DFT results

According to SevenNet-l3i5 (machine-learned potential), ordered In<sub>0.25</sub>Ga<sub>0.25</sub>Al<sub>0.5</sub>N (Pm, no. 6) has a V/N of 12 Å³ per atom. At the optB88-vdW level, the (11-20) surface of In2GaAs3 (P3m1) (6.3 Å film) shows an ionization energy of 5.1 eV. At the AM05 level, P substituting for Sn in antiperovskite Sr3SnO (Pm-3m) (1 in 7) (remark: doubtful: it includes the strain energy of another functional's geometry) shows an energy of substitution of 0.4 eV. At the LDA level, a sheet of Sb3GaSe4Te2 (Cm) (2 layers) (remark: doubtful) shows an ionization energy of 5.0 eV. At the PBE level, a free-standing 2D crystal of ordered HfSTe<sub>0.75</sub>Se<sub>0.25</sub> (remark: doubtful) shows a CBM depth below vacuum of 4.8 eV. According to PBE, the (100) orthorhombic magnesium silicon nitride surface (Pna2<sub>1</sub>, no. 33) (10.6 Å thick) has a CBM depth below vacuum of 2.6 eV. According to PBE, Cr<sub>2</sub>CO (P-6m2, no. 187) (remark: doubtful) has a Debye temperature from elastic constants of 779.3 K. At the PBEsol level, the (100) Al<sub>3</sub>P<sub>2</sub>As surface (Imm2, no. 44) (7.8 Å thick) shows a CBM depth below vacuum of 4.4 eV.